Sr4Bi3 (I-43d) was studied in r²SCAN+rVV10, where its interband ε2 (0.5 eV) equals 39, its interband ε2 (0.75 eV) equals 6.6, its interband ε2 (1 eV) equals 6.4, its interband ε2 (1.25 eV) equals 5.4, its interband ε2 (1.5 eV) equals 2.0 and its interband ε2 (2 eV) equals 0.43.
VOF (P21) was studied in r²SCAN+U, where its elastic constant (C11) equals 204 GPa, its elastic constant (C12) equals 144 GPa, its elastic constant (C13) equals 127 GPa, its elastic constant (C22) equals 208 GPa, its elastic constant (C23) equals 129 GPa and its elastic constant (C33) equals 330 GPa.
Au<sub>7</sub>PtPd<sub>4</sub> (No. 164) was studied in r²SCAN, where its volume equals 16.4 Å³/atom.
Within r²SCAN, Ba2Au3Zn4In (P-4m2) is found to have a states at the Fermi level of 0.51 per eV per atom.